Calculated properties

We ran r2SCAN on a two-dimensional crystal of CdSe2Sn and found that its a-axis length is 4.027 angstrom, its length of lattice vector b is 11.20 angstrom, its nearest-neighbor distance averaged over all atoms is 2.629 angstrom and its distance between the outermost atomic planes is 3.373 angstrom.

We ran LDA on Ni3Ru4 (space group C2/m) (remark: doubtful: it includes the strain energy of another functional's geometry) and found that its enthalpy of formation is 0.13 eV per atom.